1. intermetallic YZr₃ in #63: r2SCAN CIE 1976 lightness 83, colour parameter a* 0.00, colour coordinate b* 1, C*ab 1
2. CuAgAl2 in Cmcm: r2SCAN CIE 1976 lightness 89, colour parameter a* -1, colour coordinate b* -1, C*ab 2